Simulation summary

According to DFT (r2SCAN), LiUZrS4 (No. 74) has a Fermi-level density of states g(EF) in the presence of SOC of 0.35 per eV per atom.
According to DFT (r2SCAN), PtZn4 (No. 87) has a Fermi-level density of states g(EF) in the presence of SOC of 0.22 per eV per atom and an atomisation energy per atom including spin-orbit effects of 2.54 eV per atom.
At the DFT (r2SCAN) level, Hf8Al (No. 139) shows a Fermi-level density of states g(EF) in the presence of SOC of 0.85 per eV per atom and an atomisation energy per atom including spin-orbit effects of 5.82 eV per atom.
At the DFT (r2SCAN) level, HfNb3Co8 (R3m) shows a Fermi-level density of states g(EF) in the presence of SOC of 0.70 per eV per atom and an atomisation energy per atom including spin-orbit effects of 5.29 eV per atom.
According to r2SCAN+rVV10, K2Cu2HfTe4 (No. 12) has a Fermi-level density of states g(EF) in the presence of SOC of 0.11 per eV per atom.
According to DFT (r2SCAN), RhPt2Cu8 (No. 12) has a Fermi-level density of states g(EF) in the presence of SOC of 0.37 per eV per atom and an atomisation energy per atom including spin-orbit effects of 4.31 eV per atom.
At the DFT (r2SCAN) level, TaGeAs (P4/nmm) shows a Fermi-level density of states g(EF) in the presence of SOC of 0.28 per eV per atom.
According to DFT (r2SCAN), Hf3GaN (No. 63) has a Fermi-level density of states g(EF) in the presence of SOC of 0.49 per eV per atom.
At the DFT (r2SCAN) level, MgHf2Ag (No. 99) shows a Fermi-level density of states g(EF) in the presence of SOC of 0.32 per eV per atom.
According to DFT (r2SCAN), TaMo2 (No. 139) has a Fermi-level density of states g(EF) in the presence of SOC of 0.38 per eV per atom.
According to DFT (r2SCAN), Ca2Ir2Si (C2/c) has a Fermi-level density of states g(EF) in the presence of SOC of 0.22 per eV per atom and an atomisation energy per atom including spin-orbit effects of 5.11 eV per atom.
According to r2SCAN+rVV10, AgAuTe (C2/m) has a Fermi-level density of states g(EF) in the presence of SOC of 0.12 per eV per atom.